Computed values

RPBE//r²SCAN+rVV10 gives the ligand transfer F* + Sn(acac)2 → acac* + SnF(acac), which hands acac to a top Al atom (originally bonded to 2 O and 2 F) on amorphous Al2O3 with 7.2 F per nm² (1.11 nm² cell) (remark: r2SCAN+rVV10 missed its lab check on barriers; a higher saddle may lie on the way; one patch of a glass that a learned potential made; the surface is metastable, as it has a lower form) a reaction barrier with respect to the adsorbed reactant of 0.23 eV, an energy of the transition state relative to the isolated reactants of -0.04 eV, a reverse barrier height referenced to the adsorbed products of -0.04 eV and an overall barrier including desorption (largest rise from any state to a later one) of 0.28 eV.
transition-state theory on ωB97M-V//r²SCAN+rVV10 predicts that butylphosphonic acid adsorbed on hydroxylated monoclinic ZrO2(-111), with 4.5 bridging OH per nm² (1.33 nm² cell, gas at 10 Pa) (remark: not checked against measurements; includes a rearrangement of the surface) has a log10 of the fractional coverage of physisorbed or chemisorbed intact molecules in equilibrium with the gas at 250 °C, not counting reactions of 0.0.
HSE06-D3(BJ)//r²SCAN+rVV10 predicts that an inhibitor layer of butylphosphonic acid (bound by BuPO3H2 + OH* → PC4H10O3* + H2O) on amorphous WO3 with 4.1 OH per nm² (a model of tungsten's native oxide) (1.46 nm² cell) (remark: r2SCAN+rVV10 missed its lab check on layers' densities and losses; one more molecule would fit; one patch of a glass that a learned potential made) has a saturation coverage, until sites run out or further molecules gain over 0.6 eV less than the first of 2.0 molecules per nm².
HSE06 on r²SCAN geometries gives an In atom (bonded to 5 O; 2.51 Å from the defect) at interstitial H (charge +1; as a hydroxyl; nearest metals In at 2.5 Å, In at 2.5 Å, In at 2.7 Å, In at 2.8 Å and In at 2.9 Å) in amorphous In2O3 (remark: such values missed their lab check, which had only other elements; a learned potential made the glass) a ¹¹⁵In NMR quadrupolar coupling parameter C_Q of 182 MHz.